Simulation summary

Crystal & Symmetry & Case & Functional & Result \\
\hline
LiScZrO$_{4}$ & Pmc2$_{1}$, #26 & - & r2SCAN meta-GGA & net magnetization 0.00 μB/atom \\
FeUO$_{4}$ & Pna2$_{1}$, #33 & - & r2SCAN+U & theoretical density 7.77 g/cc; energy relative to competing phases 116 meV/atom \\
LuAgS2 & I41md & - & r2SCAN meta-GGA & incompressibility 73 GPa \\
Tl$_{4}$TaS$_{4}$I & P6$_{3}$, #173 & - & r2SCAN+rVV10 & mean atomic volume 32.1 Å³/atom \\
CaTiF$_{5}$ & C2/c, #15 & - & r2SCAN meta-GGA & theoretical density 2.91 g/cc; energy relative to competing phases 2 meV/atom; atomization energy per atom 5.50 eV per atom \\
Ta$_{5}$Os$_{2}$Al & I4/mmm, #139 & - & GGA-PBE & theoretical density 16.28 g/cc; energy relative to competing phases 113 meV/atom; atomization energy per atom 7.86 eV per atom; DOS at E$_{F}$ 0.73 per eV per atom \\
Gd$_{2}$GeCl$_{2}$ & P-3m1, #164 & - & r2SCAN+rVV10 & formation energy from the elements -1.91 eV per atom \\
NiCu3N & Pm-3m & - & GGA-PBEsol & theoretical density 8.25 g/cc; DOS at E$_{F}$ 0.19 per eV per atom \\
Lu$_{3}$PS$_{3}$ & Pm-3m, #221 & - & HSE06 hybrid DFT & calculated min. direct gap 0.95 eV \\
KNa$_{2}$Bi & Fm-3m, #225 & - & GGA-PBE & mean atomic volume 31.6 Å³/atom \\
hollandite-type MnO$_{2}$ & - & element: Mn & PBEsol+U+V & average U value from linear response theory 7.70 eV; average metal–ligand intersite Hubbard V from linear response 1.36 eV; d-projected weight at the valence-band maximum (VBM) within PBEsol+U+V 6 % \\
NaMn2SbTe & P4/nmm & - & r2SCAN+rVV10 & net magnetization 0.00 μB/atom \\
Ca2CuOsO6 & P21/c & - & r2SCAN meta-GGA & formation energy from the elements -1.98 eV per atom \\
BaLaLuO4 & Pnma & - & HSEsol & formation energy from the elements -3.37 eV per atom \\
Sr$_{2}$Sb$_{2}$C$_{6}$Se$_{5}$ & R-3m, #166 & - & r2SCAN+rVV10 & formation energy from the elements -0.68 eV per atom \\
CsTaF$_{6}$ & Fm-3m, #225 & - & GGA-PBE & net magnetization 0.00 μB/atom \\